{"compound": "Al₂O₃(1-102) (α phase, clean surface)", "system": "etch step CH2F2(g) → CH2F (on 1 Al and 1 O) + F (on 1 Al) (CH2F2 breaking its C-F bond), A_cell = 1.22 nm²", "method": "r²SCAN+rVV10", "remark": "charges from the smooth valence density", "net charge of the gas-derived atoms at the transition state from Bader analysis [e]": -0.17, "Bader charge summed over all atoms from the incoming gas in the adsorbed-product configuration [e]": -0.30}
{"compound": "P4̅m2 InAlP₂ with Te at 6.8×10²⁰ cm⁻³ on 3.12% of P sites", "system": "ordered alloy, neutral dopants in a periodic supercell, undoped r2SCAN lattice parameters, without SOC", "method": "r2SCAN", "remark": "the same calculation in HSE06 missed its lab check", "free-carrier optical mass for light polarised along c (rigid-band host, equal electron concentration) [m₀]": 0.335, "free-carrier optical mass for light polarized perpendicular to c (rigid-band host, equal electron concentration) [m₀]": 0.499}
{"compound": "surface reaction CH₃CH(CH₃)OH_ads → CH₃CH(CH₂)OH_ads + H_ads on Ir(111) with 7.8 × 10¹⁴ cm⁻² of preadsorbed CO", "system": "slab cell with a surface area of 1.03 nm²", "method": "harmonic transition-state theory on r²SCAN+rVV10//rev-vdW-DF2", "remark": "the same calculation in rev-vdW-DF2 missed its lab check on clean surfaces' barriers; the layer rearranges into a higher form than its reference, and a lower one may exist; may be too fast, as any rise to the separated fragments isn't counted", "log₁₀ of the forward rate constant kf (s⁻¹) at 200 °C": 3.3, "log₁₀ of the forward rate constant kf (s⁻¹) at 300 °C": 4.9, "log₁₀ of the forward rate constant kf (s⁻¹) at 400 °C": 6.0, "log10(sr) at 300 °C, with sr the reactive sticking coefficient without blocking by the layer": -6.3}
{"compound": "Si(100)-(2×1), with one H on each dimer atom, after adding 5.1 HCl per nm²", "system": "one impact of a neutral 25 eV Ar atom, vertical incidence, aimed 0.1 Å from the highest Si, line passing 1.65 Å from an Cl at z = +1.1 Å and 0.10 Å from an Si at z = 0 (z up from the top), slab 0 K, depth below the host's top atom, negative above", "method": "r²SCAN molecular dynamics", "remark": "one trajectory, not a mean", "potential energy gain after 45.7 fs [eV]": 9.93, "potential energy gain after 69.9 fs [eV]": 10.07, "potential energy gain after 92.1 fs [eV]": 14.73, "potential energy gain after 132.6 fs [eV]": 17.72, "potential energy gain after 580.8 fs [eV]": 9.68}
{"compound": "w-Al₀.₆₇Sc₀.₃₃N(0001) capacitor (Mo(110) electrodes, shorted, V = 0)", "system": "8 cation planes thick, ordered alloy with zigzag chains of the rarer cation, bcc Mo strained to fit the film, abrupt single-domain model, polarized from bottom to top, with one N vacancy in the layer of cation plane 4 from the bottom, one per 83 Å², neutral cell, planes counted from the interface that the polarization points away from", "method": "r²SCAN+rVV10", "remark": "not checked against measurements", "layer-resolved out-of-plane cation–anion polar shift (cation layer 7) [Å]": 0.54, "layer-resolved out-of-plane cation–anion polar shift (cation layer 8) [Å]": 0.57}
{"compound": "V_O in amorphous Ga-Zn-O (Ga:Zn = 1:1 at. ratio)", "system": "N = 162 atoms, sample 4", "method": "HSE06 + transition-state theory with r²SCAN prefactors", "remark": "a learned potential made the glass; not checked against measurements; corrected for the glass's own relaxation", "log10 of the defect diffusion coefficient in cm²/s at 100 °C, with the Fermi level at the CBM and trapping at charge 0": -27.6, "log10 of the defect diffusion coefficient in cm²/s at 200 °C, with the Fermi level at the CBM and trapping at charge 0": -21.6, "log10 of the defect diffusion coefficient in cm²/s at 300 °C, with the Fermi level at the CBM and trapping at charge 0": -17.9, "log10 of the defect diffusion coefficient in cm²/s at 400 °C, with the Fermi level at the CBM and trapping at charge 0": -15.4}
{"compound": "Al4Sb3As", "space_group": "P-43m", "system": "H on Sb's site, an ordered alloy", "method": "DD-RSH-CAM", "remark": "a charge may not be stable; a further charge may be stable", "lowest value of q among the stable charge states [e]": -2}
{"compound": "amorphous multicomponent oxide with In, Ga and Zn cations in a mole ratio of 5:1:6", "system": "O atom (bonded to 2 In, 1 Ga and 1 Zn; 3.11 Å from the defect) at an O vacancy holding one H (charge -1; as H on metal; the missing O was bonded to 4 In; nearest metals In at 1.5 Å, In at 2.1 Å, In at 2.2 Å, In at 2.5 Å and Zn at 3.7 Å)", "method": "r2SCAN", "remark": "not checked against measurements; a learned potential made the glass; it may ionize in a larger cell; metals trap two of the electrons, and in HSE06 such forms are almost never as stable as charge +1; without the cell's charged background, about 0.2 eV higher per unit of positive charge; with the core hole its sign may differ", "O 1s binding energy shift without final-state effects, relative to the O average in the defect-free film [eV]": 0.16, "initial-state oxygen 1s core-electron binding energy minus that of the same atom without the defect [eV]": -0.03}
{"compound": "pristine (001) facet of C54-type TiSi₂", "system": "C atom (bonded to H, 2 C and Ru; one of 3 alike) of intact adsorbed RuCp2, adsorbed at an areal density of 0.64/nm²", "method": "PBEsol ΔSCF on r²SCAN+rVV10 geometries", "remark": "not checked against measurements; the thin slab distorts; the surface is metastable, as it has a lower form; partly dissociated, with a bond stretched by over 18%; a bond of the surface opens", "vacuum-referenced C 1s binding-energy shift (work function of the adsorbate-free surface added) vs. C bonded to H, 2 C and Ru in gas-phase bis(cyclopentadienyl)ruthenium [eV]": -2.09}
{"compound": "amorphous In-Ga-Zn oxide (In:Ga:Zn = 1:3:6)", "system": "O atom (bonded to 1 In and 2 Zn; to 1 In, 1 Ga and 2 Zn without the defect; 2.79 Å from the defect) at interstitial H (charge -1; as a hydroxyl; nearest metals Zn at 2.3 Å, Zn at 2.4 Å, Ga at 2.6 Å, Zn at 2.6 Å and In at 3.0 Å)", "method": "HSE06 on r²SCAN geometries", "remark": "such values missed their lab check; a learned potential made the glass; metals trap two of the electrons, and in HSE06 such forms are almost never as stable as charge +1; includes a lasting rearrangement of the glass", "C_Q(¹⁷O) [MHz]": -3.84}
{"compound": "(111)-oriented bixbyite-phase In₂O₃ with HBr adsorbed on its previously bare surface at an areal density of 5.1 nm⁻²", "system": "1.78 nm² slab cell", "method": "HSE06//r²SCAN+rVV10", "remark": "a rebuilt layer, which a real surface needn't reach", "vacuum-level shift ΔE_vac from the unmodified surface, with the slab-interior potential as reference [eV]": 0.95}
{"compound": "reaction Sc(Me-amd)Cp2* → ScCp2* + Me-amd* on Al/Sc-terminated Al3Sc(111) precovered with 2.0 (Cp) per nm²", "system": "2.03 nm² cell, Me-amd: N,N'-dimethylacetamidinate", "method": "rev-vdW-DF2", "remark": "the barrier may be too high, as the path starts above the reactants' lowest state; the layer rearranges into a higher form than its reference, and a lower one may exist; DFT didn't follow the whole path", "stretched Sc-N bond length in the TS geometry (bond breaking) [Å]": 2.64, "magnitude of the imaginary frequency at the transition state in the rigid-slab approximation [cm^-1]": 48, "net Bader charge of the adsorbate at the transition state [e]": -0.59, "zero-point energy contribution to the forward activation barrier [eV]": 0.01}
{"compound": "non-crystalline In-Zn oxide of metal composition In:Zn = 1:1", "system": "In atom (bonded to 5 O; 2.72 Å from the defect) at interstitial H (charge +1; as a hydroxyl; nearest metals Zn at 2.5 Å, Zn at 2.5 Å, Zn at 2.5 Å, In at 2.7 Å and In at 2.8 Å)", "method": "r2SCAN", "remark": "such values missed their lab check, which had only other elements; a learned potential made the glass; includes a lasting rearrangement of the glass", "C_Q(¹¹⁵In) [MHz]": 201, "electric field gradient asymmetry parameter": 0.53}
{"compound": "missing Ga atom near the Al₂O₃/Ga-terminated GaAs(001) interface", "system": "0.1 Å into the GaAs from interface 1, the upper cation-terminated (001) face of GaAs against Al2O3, at a site bonded to 2 As + 3 O, Fermi level at the VBM of GaAs, against α-Ga", "method": "HISS", "remark": "one site in one model; includes a wider rearrangement of the stack; a hybrid's energy for a metal is a doubtful reference; not checked against measurements", "formation energy for a defect charge of -1 [eV]": 3.44}
{"compound": "molybdenum mononitride (MoN)", "space_group": "Pnma", "system": "rhodium diffusing by the vacancy mechanism, on the Mo site, paired with a V_Mo, axes b < c < a", "method": "r2SCAN", "remark": "not checked against measurements; the perfect host can distort, which makes this less sure", "vacancy–solute binding energy, positive for attraction [eV]": 0.48}
{"compound": "Si(001)–SiO₂ interface", "system": "O atom (bonded to 2 Si at 1.64 to 1.65 Å with an angle of 136°; 3.5 Å from the defect's centre; 0.2 Å into the amorphous SiO2 from the interface) at a Si dangling bond (backed by three Si, a centre of the Pb family) (charge -1; 0.8 Å into the Si from the interface) in a stack", "method": "HSE06 ΔSCF", "remark": "atoms' shifts narrowly missed their lab check; one small model of the interface", "O 1s BE shift (reference: mean peak position inside the amorphous SiO₂, defect absent) [eV]": -1.69}
{"compound": "gas-phase ligand-exchange reaction Ir(CH₃)F₅ + Al(CH₃)₃ → Ir(CH₃)₂F₄ + Al(CH₃)₂F", "method": "collision theory for hard spheres 5 Å across", "remark": "not checked against measurements; no saddle was found, and the real rate may be far lower; one step's saddle wasn't found in DFT; needs a change of spin, so may be far slower; the pair may be trapped as a complex", "log10 of an upper bound on the rate constant in cm³ molecule⁻¹ s⁻¹ (100 °C, doublet path, high-pressure limit)": -9.5, "log10 of an upper bound on the rate constant in cm³ molecule⁻¹ s⁻¹ (200 °C, doublet path, high-pressure limit)": -9.5, "log10 of an upper bound on the rate constant in cm³ molecule⁻¹ s⁻¹ (300 °C, doublet path, high-pressure limit)": -9.4, "log10 of an upper bound on the rate constant in cm³ molecule⁻¹ s⁻¹ (400 °C, doublet path, high-pressure limit)": -9.4}
{"compound": "amorphous SiO₂ surface with an OH density of 4.1 nm⁻²", "system": "reaction O-H* + O-SiF3* → (O)2SiF2* + HF (later ligand exchange; following O-H* + SiF4 → O-SiF3* + HF; the grafted Si is bonded to one O of the surface), in-plane supercell area 1.45 nm²", "method": "ωB97M-V//r²SCAN+rVV10", "remark": "not checked against measurements; one patch of a glass that a learned potential made", "reaction energy including product desorption [eV]": 0.75, "E_rxn, adsorbed final state, no desorption [eV]": 0.39, "E_des of the gaseous product [eV]": 0.36}
{"compound": "the reaction Si2Cl6* → SiCl2SiCl3* + Cl* on Si-terminated IrSi(011) (axes b < a < c) precovered with 2.5 CH2CHCH2 per nm²", "system": "1.57 nm² cell", "method": "harmonic transition-state theory on RPBE//rev-vdW-DF2", "remark": "the barrier may be too high, as the path starts above the reactants' lowest state; may be too fast, as any rise to the separated fragments isn't counted", "log10(sr) at 300 °C, with sr the reactive sticking coefficient without blocking by the layer": -24.6}
{"compound": "surface reaction HCOOH(ads) → COOH(ads) + H(ads) on Cp-covered Ru(0001) (1.3 Cp nm⁻²)", "system": "slab cell with a surface area of 1.59 nm²", "method": "RPBE//rev-vdW-DF2", "remark": "any barrier to entering the layer is left out", "TS energy vs. gas-phase reactant [eV]": 0.49}
{"compound": "amorphous multicomponent oxide with In, Ga and Zn cations in a mole ratio of 2:3:1", "system": "Ga atom (neighbours O at 1.86, 1.86 and 1.88 Å; nearest metal Ga at 2.82 Å; 1.63 Å from the defect) with the most spin in its sphere at an O vacancy with one H 2.3 Å away (charge 0; as H on metal; the missing O was bonded to 2 Ga and 1 Zn; the metals nearest to the vacant site are Ga at 1.6 Å, Zn at 2.6 Å, Ga at 2.9 Å, Zn at 3.4 Å and Ga at 3.4 Å)", "method": "HSE06 on r²SCAN geometries", "remark": "not checked against measurements; a learned potential made the glass; this method's Ga and In couplings were 30 to 70% too small in two measured radicals; the isotropic part lacks core polarization; this form is never the stable one in HSE06", "⁶⁹Ga isotropic hyperfine coupling constant [MHz]": 3479, "smallest-magnitude principal value of the ⁶⁹Ga hyperfine tensor [MHz]": 3395, "⁶⁹Ga HFC tensor principal value of intermediate magnitude [MHz]": 3396, "principal ⁶⁹Ga HFCC (largest in magnitude) [MHz]": 3645}
{"compound": "nickel (Ni)", "space_group": "Fm-3m", "system": "freestanding 1.2-nm-thick (111)-oriented thin film, number of atomic layers: 6, T: 300 K, transport axis: [1-21]", "method": "r²SCAN on rescaled PBEsol geometries", "remark": "not checked against measurements", "Sharvin conductance per width GSh/W at a Fermi-level offset of -0.2 eV [G₀/nm]": 21.3, "Sharvin conductance per width GSh/W at a Fermi-level offset of -0.1 eV [G₀/nm]": 21.6, "Sharvin conductance per width GSh/W at a Fermi-level offset of +0.1 eV [G₀/nm]": 22.5, "Sharvin conductance per width GSh/W at a Fermi-level offset of +0.2 eV [G₀/nm]": 23.6}
{"compound": "product complex of the gas-phase ligand exchange NiH(tmeda)Cl + AlH3 → NiH2(tmeda) + AlH2Cl", "system": "triplet; tmeda: tetramethylethylenediamine", "method": "r²SCAN-D4//ωB97X-D3(BJ) (ωB97X-V for some structures)", "remark": "not checked against measurements; a ground state's spin is unsure", "relative enthalpy ΔH at 298 K (isolated reactants taken as zero) [kJ mol⁻¹]": -180.1}
{"compound": "non-crystalline HfSiO₄", "system": "reaction Si-O + HBr → Si-Br + H-O of one molecule with one Si-O bond, at a typical Si–O–Si linkage of 131°, breaking bond 1.6 Å, target Si bonded to 4 O, leaving O to 2 Si", "method": "rev-vdW-DF2 on r²SCAN+rVV10 geometries", "remark": "the same calculation in r2SCAN+rVV10 missed its lab check on reaction energies; a learned potential made the glass; the search is unsure in glasses with a metal; the molecule splits at another bond first; the attacked bond doesn't fully break", "reaction energy ΔE referenced to the isolated molecule and the bare glass, negative if favorable [eV]": 1.50}